{"formula": "monoclinic BaSnS2", "sg": "P2_1/m", "xc": "DFT-PBEsol", "directional harmonic mean hole mass ⟨1/mh*⟩⁻¹ [m0]": 0.364, "Hill shear modulus [GPa]": 15.17, "aggregate Young's modulus Y (VRH) [GPa]": 39.70, "VRH Poisson's ratio": 0.308, "longitudinal wave velocity of the polycrystalline aggregate [km s⁻¹]": 3.411}
{"formula": "monoclinic NaLiSrBr4", "sg": "Cm", "xc": "DFT-PBEsol", "remark": "doubtful", "directional harmonic mean hole mass ⟨1/mh*⟩⁻¹ [m0]": 1.713}
{"formula": "rhombohedral Rb3AlGa2Bi3H3", "sg": "R3", "xc": "DFT-r2SCAN", "directional harmonic mean hole mass ⟨1/mh*⟩⁻¹ [m0]": 0.055, "alloy formation enthalpy from the P3m1 parent compounds RbGaBiH and RbAlBiH [meV atom⁻¹]": 1.962}
{"formula": "Ba3SrBi2O", "sg": "Immm", "xc": "DFT (LDA)", "directional harmonic mean hole mass ⟨1/mh*⟩⁻¹ [m0]": 0.162}